DFT results

Q: What does r2SCAN+rVV10+SOC give for an interstitial Si atom located within the sheet of suspended monolayer WSi<sub>2</sub>N<sub>4</sub> (remark: such values missed their lab check)?
A: The (+2/+1) CTL above the VBM is -0.54 eV, the (+2/+1) CTL below the CBM is 2.77 eV and the vacuum-referenced (+2/+1) charge transition level is -5.76 eV.

Q: What does r2SCAN+rVV10 give for TaCl<sub>5</sub> on anatase TiO<sub>2</sub>(101) fluorinated to 5.2 nm⁻² terminal F plus 5.2 nm⁻² bridging F (coverage 0.86 × 10¹⁴ cm⁻², molecular state)?
A: The net charge of the adsorbed species by Bader partitioning is 0.02 e and the vacuum level shift upon adsorption is 0.33 eV.

Q: What does r2SCAN on HSE06 geometries give for the S<sub>Ge</sub>–V<sub>Ge</sub> complex in diamond-cubic Ge (at the measured lattice, charge -1, spin 1/2, about Cs symmetry, nucleus: Ge with 4 Ge at 2.45 to 2.46 Å, 4.33 Å from the atom with the most spin, mean of 2 alike) (remark: probably depends on the cell's size; sensitive to the k-mesh)?
A: The atomic spin population (Voronoi partitioning) is 0.017 electrons.

Q: What does optB88-vdW//rev-vdW-DF2 give for the reaction Al(EtCp)I* → AlI* + (EtCp)* on Al-terminated NiAl(100) (remark: the same calculation in rev-vdW-DF2 missed its lab check; an adsorbate's ring lies on the surface, and has nearly left its metal; the barrier may be far too high, as the path may not begin at the reactant's lowest pose)?
A: The energy barrier for the surface reaction from the adsorbed initial state is 0.58 eV.

Q: What does HISS give for interstitial Fe near the Si(001)/Si<sub>4</sub>O<sub>5</sub>N<sub>2</sub> interface (0.2 Å into the Si from interface 2, bonded to 1 N + 4 Si at charge +2, bonded to 1 N + 5 Si at charge -1) (remark: one site in one model; one charge is only metastable)?
A: The +1/0 trap level above the silicon valence band edge is 1.56 eV.

Q: What does RPBE give for B diffusion along the coincidence interface of Ru(0001) with β-Si3N4(0001) (coincidence-site match of 25:3 surface cells, θ = 30°, Si<sub>3</sub>N<sub>4</sub> strain 2.6%, 2.6%) (remark: the same calculation in r2SCAN missed its lab check; an idealized interface)?
A: The energy of the segregated solute minus that at its most stable site in bulk Ru is -1.68 eV.

Q: What does r²SCAN give for the V<sub>O</sub>–V<sub>Y</sub> complex in cubic Y<sub>2</sub>O<sub>3</sub> (charge state -3, at the Y site with 6 O neighbors at 2.28 Å) (remark: such values missed their lab check)?
A: The mean initial-state O 1s binding energy shift of 2 atoms at 2.6 Å from the defect centre, relative to the pristine crystal is -1.40 eV, the mean initial-state O 1s binding energy shift of 2 atoms at 3.1 Å from the defect centre, relative to the pristine crystal is -1.46 eV, the O 1s initial-state CLS (binding-energy scale, perfect-crystal reference) of one atom at a distance of 3.5 Å from the defect centre is -0.72 eV, the O 1s initial-state CLS (binding-energy scale, perfect-crystal reference) of one atom at a distance of 3.6 Å from the defect centre is -0.68 eV, the O 1s initial-state CLS (binding-energy scale, perfect-crystal reference) of one atom at a distance of 3.7 Å from the defect centre is -0.66 eV and the initial-state O 1s core-level binding-energy shift relative to the perfect crystal (single atom 3.8 Å from the defect center, lower value of the 2 inequivalent sites at that distance) is -1.45 eV.

Q: What does rev-vdW-DF2 give for the elementary step CH<sub>2</sub>C(CH<sub>2</sub>)N* → CH<sub>2</sub>C(CH)N* + H* on the Al/Cu-terminated η2-CuAl(001) surface, with cell axes ordered b < c < a (remark: not checked against measurements; the surface itself rearranges)?
A: The ΔE<sub>rxn</sub> (species adsorbed separately) is 1.16 eV.

Q: What does HSE06 give for the Sc<sub>Hf</sub>–Si<sub>Hf</sub> complex in HfZrO<sub>4</sub> (#7) (polar orthorhombic phase, Hf and Zr in alternate (001) planes, charge 0, spin 1/2, about C1 symmetry, nucleus: Zr with 7 O at 2.01 to 2.50 Å, 2.5 Å from the atom with the most spin) (remark: a lower, rearranged state exists; the isotropic part lacks core polarization)?
A: The Zr-91 spin-dipolar hyperfine constant A<sub>dip</sub> (A∥ = A<sub>iso</sub> + 2A_dip) is -0.35 MHz.

Q: What does r²SCAN give for cleavage through a sheet of Mn on Cu sites in the (111) plane of Cu (Fm-3m) (6.03 Mn per nm² or 1 per 3 primitive cells of the plane, neutral cell, cut between atomic planes 2.06 Å apart)?
A: The rigid decohesion energy at an opening of 2.2 Å is 2.858 J m⁻² and the unrelaxed W<sub>sep</sub> at large separation is 3.124 J m⁻².

Q: What does r2SCAN+rVV10 give for polar o-ZrO<sub>2</sub> with 6.25% of the cations replaced by Ga and 1.56% of the O sites left vacant as compensation (lattice-matched to the polar phase's (001) plane under -3% biaxial strain, own minimum-energy orientation, cation disorder from a single Zr<sub>30</sub>Ga<sub>2</sub>O<sub>63</sub> SQS)?
A: The volume per cation is 33.25 Å³ and the mean in-plane stress (tensile positive) is -4.8 GPa.

Q: What does HSE06 give for the Al<sub>Sc</sub>–V<sub>O</sub> complex in bixbyite Sc<sub>2</sub>O<sub>3</sub> (lowest-energy configuration for each charge state) (remark: the supercell may bias an open shell's anisotropy; not checked against measurements)?
A: The (+1/0) charge transition level above the VBM at -1.5% hydrostatic volume change is 4.388 eV, the (+1/0) charge transition level above the VBM at +1.5% hydrostatic volume change is 4.406 eV, the defect level (+1/0) above E<sub>v</sub> with -2% biaxial strain in the (001) plane, in the energetically preferred orientation is 4.327 eV, the defect level (+1/0) above E<sub>v</sub> with +2% biaxial strain in the (001) plane, in the energetically preferred orientation is 4.342 eV, the Fermi level above E<sub>V</sub> at which the stable charge state changes between +1 and 0, for the lowest-energy defect orientation at -1% strain under uniaxial stress along [110] is 4.391 eV and the Fermi level above E<sub>V</sub> at which the stable charge state changes between +1 and 0, for the lowest-energy defect orientation at +1% strain under uniaxial stress along [110] is 4.388 eV.

Q: What does HSE06 on r2SCAN geometries give for an In atom (bonded to 5 O; 3.96 Å from the defect) at interstitial H (charge -1; as a hydroxyl; nearest metals Zn at 2.3 Å, In at 2.5 Å, In at 2.7 Å, In at 2.8 Å and In at 2.9 Å) in amorphous In-Zn oxide (In:Zn = 2:1) (remark: such values missed their lab check, which had only other elements; a learned potential made the glass; it may ionize in a larger cell; metals trap two of the electrons, and in HSE06 such forms are almost never as stable as charge +1)?
A: The quadrupole coupling constant C_Q of ¹¹⁵In is -152 MHz.

Q: What does PBEsol on rescaled r2SCAN geometries give for a free-standing 1.76 nm thick (0001) film of NbSi2 (P6222) (8 atomic layers) (remark: not checked against measurements)?
A: The E − E<sub>bulk</sub> per atom at 0 K is 0.259 eV atom⁻¹ and the excess energy per unit nominal surface area at 0 K is 2.51 J m⁻².

Task: estimate the rev-vdW-DF2 result for indium cluster (n = 5) on a bare InP(110) substrate (non-reacted adsorption configuration) (remark: the same calculation in r2SCAN+rVV10 missed its lab check; the flat form isn't level).
Answer: flat-lying to heaped or upright conversion energy 0.51 eV

Task: estimate the GGA-PBEsol result for diffusion of the interstitial O in bulk NiSi2 (remark: the same calculation in r2SCAN missed its lab check).
Answer: migration activation energy 0.74 eV